First-principles data

Within RPBE//r2SCAN+rVV10, the reaction O-H* + Si(OEt)4 → O-Si(OEt)3* + EtOH (first ligand exchange) on amorphous SiO2 with 4.1 OH/nm² (1.45 nm² surface cell) (remark: r2SCAN+rVV10 missed its lab check on barriers; one patch of a glass that a learned potential made) is found to have an activation energy with respect to the adsorbed reactant of 1.50 eV, an apparent activation energy (TS relative to the separated reactants) of 1.49 eV and a backward barrier from the adsorbed products of 1.60 eV.